Calculated properties

According to PBEsol on rescaled r2SCAN geometries, Al3Sc (Pm-3m) (remark: not checked against measurements) has a bulk Sharvin conductance per unit area in the [010] direction at 300 K of 0.584 ×10¹⁵ S/m². At the rev-vdW-DF2 level, Rh(CH3C(O)CHC(CH2)O)(acac) adsorbed on Rh(111) (acac: acetylacetonate) shows a shortest Rh(adsorbate)–Rh(surface) bond length of 2.68 Å, a shortest C–Rh bond length between adsorbate and surface of 2.12 Å, a shortest O–Rh bond length between adsorbate and surface of 2.17 Å, a max. C-C bond length (adsorbate) of 1.52 Å, a longest Rh-O bond length in the adsorbate of 2.07 Å and a longest C-O bond length in the adsorbate of 1.39 Å.